According to HSE06 ΔSCF on r2SCAN geometries, Hᵢ-Cl(O) in corundum (Al₂O₃) (charge 0, atom: Cl with 4 Al at 2.14 to 2.38 Å and 7 O at 2.64 to 2.76 Å, part of the defect) (remark: such values missed their lab check, which had only other elements) has a Cl 2p XPS chemical shift vs. Cl on the O site (q = +1) of -0.55 eV.
At the PBEsol ΔSCF on r2SCAN geometries level, S on Si's site next to interstitial Cl in diamond cubic Si (space group Fd-3m) (charge +1, atom: Cl with 1 Si at 2.05 Å and 1 S at 2.63 Å, part of the defect) (remark: such values missed their lab check, which had only other elements; one k-point can split like atoms by about 0.3 eV) shows a Cl 2p core-level shift with respect to the chlorine interstitial in the +1 charge state of -1.12 eV.
According to r2SCAN ΔSCF, N(Se)-Cl(Se) in 2H-Se₂W (2H polytype, at the measured lattice, charge 0, atom: Cl with 3 W at 2.54 to 2.55 Å, 1 N at 2.76 Å and 6 Se at 3.27 to 3.28 Å, part of the defect) (remark: such values missed their lab check, which had only other elements) has a Cl 2p XPS chemical shift vs. Cl on the Se site (q = +1) of -1.07 eV, a Cl 2p initial-state CLS vs. Cl_Se (q = +1) of -0.99 eV and a Cl 2p XPS shift due to final-state effects (referenced to chlorine substituting for selenium in the +1 charge state) of -0.08 eV.
At the r2SCAN ΔSCF level, N(C)-Cl(C) in 4H-CSi (4H polytype, charge +2, on the C site with 4 Si at 1.88 to 1.90 Å, atom: Cl with 4 Si at 2.21 to 2.67 Å and 1 N at 2.74 Å, part of the defect) (remark: such values missed their lab check, which had only other elements) shows a Cl 2p XPS chemical shift vs. Cl on the C site (q = +3) of -0.73 eV, a Cl 2p initial-state CLS vs. Cl_C (q = +3) of -0.83 eV and a Cl 2p XPS shift due to final-state effects (referenced to chlorine substituting for carbon in the +3 charge state) of 0.10 eV.
According to PBEsol ΔSCF on r2SCAN geometries, Va(O)-Cl(O) in cuprite Cu₂O (charge -1, atom: Cl with 5 Cu at 2.15 to 2.72 Å, part of the defect) (remark: such values missed their lab check, which had only other elements) has a Cl 2p XPS chemical shift vs. Cl on the O site (q = +1) of -3.74 eV.
According to HSE06 ΔSCF on r2SCAN geometries, Cl(O) in monoclinic O₂Zr (space group P2₁/c, No. 14) (charge -1, on the O site with 3 Zr at 2.05 to 2.16 Å, atom: Cl with 4 Zr at 2.44 to 3.18 Å and 9 O at 2.64 to 3.10 Å, part of the defect) (remark: such values missed their lab check, which had only other elements) has a Cl 2p XPS chemical shift vs. Cl on the O site (q = +1) of -0.63 eV.